r²SCAN on HSE06 geometries predicts that Si on B's site next to a vacancy of B in h-BN (P63/mmc) (at the measured lattice, charge -1, spin 1/2, about C1 symmetry, nucleus: B with 3 N at 1.40 to 1.47 Å, 1.4 Å from the atom with the most spin) (remark: in a test radical the isotropic part was over 25% off the all-electron value) has an isotropic ¹¹B hyperfine coupling a of -12.7 MHz and an axial ¹¹B hyperfine coupling b (A∥ = a + 2b) of 4.54 MHz.